According to r²SCAN, NaMn2ScO6 (space group P21/m) has a theoretical E_gap of 1.58 eV.

At the r²SCAN level, NaBH4 (space group P63mc) shows a ΔE_f of -0.37 eV per atom. When NaBH4 (Fm-3m) is measured, the formation enthalpy is -188.6 kJ/mol (298 K).

According to r²SCAN+U, NaFe2F6 (space group C2, monoclinic) has a ΔE_f of -2.67 eV per atom.

At the r²SCAN level, CoCuGa3 (space group P4mm, tetragonal) shows a net magnetization of 0.00 μB/atom.

At the r²SCAN level, MnFeP2 (space group Pmc2_1, orthorhombic) shows a net magnetization of 0.00 μB/atom.

According to r²SCAN, Li6RhBr8 (space group I4/mmm, tetragonal) (remark: the magnetic order is undecided) has a net magnetization of 0.07 μB/atom.

According to r²SCAN+rVV10, NaMoOCl5 (space group P1, triclinic) has a calculated density of 2.66 g/cc, a decomposition energy ΔE_d (compound minus competing phases) of 69 meV/atom and a cohesive energy of 3.52 eV per atom.

At the r²SCAN+U level, CrMoCl6 (space group R3, rhombohedral) shows a maximum local magnetic moment of 2.77 μ_B, a saturation magnetic polarisation J_s of 0.00 T and an energy gain of the FM state over the most stable alternative spin configuration of -8 meV per magnetic atom.

At the r²SCAN+U level, Li5Mn4O10 (space group P1) shows a ΔE_f of -2.10 eV per atom.

At the r²SCAN level, KLi(OCN)2 (space group C2/m, monoclinic) shows a volume of 14.4 Å^3/atom.

According to r²SCAN, BaPd2GeP (space group P4/nmm, tetragonal) has a ΔE_f of -0.75 eV per atom.

According to r²SCAN+rVV10, Rb4Cu2Fe4O9 (space group P-1, triclinic) has a theoretical direct band gap of 2.26 eV.

At the GGA-PBE level, MoNi7 (space group Fm-3m, cubic) shows a calculated density of 9.18 g/cc, a decomposition energy ΔE_d (compound minus competing phases) of 87 meV/atom, a cohesive energy of 4.92 eV per atom and a DOS at E_F of 1.26 per eV per atom.

According to r²SCAN+U, CdMnO3 (space group R-3, rhombohedral) has a theoretical direct band gap of 2.03 eV.

According to GGA-PBE, Gd4N2Se3 (space group C2/m, monoclinic) has a ΔE_f of -1.81 eV per atom.

At the r²SCAN+U level, Cr3O8 (space group P2_1/c, monoclinic) (element: Li) shows an average binding energy of interstitial Li of 4.89 eV per atom, an average open-circuit voltage (OCV) for Li insertion of 4.89 V, a volume expansion upon Li insertion of -9.1 %, an inserted Li per f.u. of 1 and an E_hull of the Li-filled phase (that phase excluded from the hull) of -13 meV/atom.